diamond cubic Si (space group Fd-3m), Mg on Si's site, net spin 3 μB at charge +1 and 2 μB at charge 0 / HISS (remark: the spin is unsure; such barriers missed their lab check, and real ones can be far lower) / Marcus capture barrier (electron capture at charge +1): 1.13 eV / classical capture barrier from the configuration-coordinate curves (hole capture at charge 0): 0.05 eV / Marcus capture barrier (hole capture at charge 0): 0.04 eV